trigonal NiCuSb2 (P-3m1, trigonal) / PBEsol+SOC / plasma energy ħω_p: 6.2 eV / RMS Fermi speed: 0.85 ×10⁶ m/s / spin-summed density of states at the Fermi energy: 0.37 per eV per atom / electron-phonon coupling strength: 0.29 / transport electron-phonon coupling constant: 0.30 / phonon energy at which the cumulative transport electron-phonon coupling reaches half its total: 14 meV
ottemannite ditin trisulfide / r²SCAN+rVV10 / Sn root mean square displacement (1D RMSD) at 298 K: 0.119 Å / S root mean square displacement (1D RMSD) at 298 K: 0.109 Å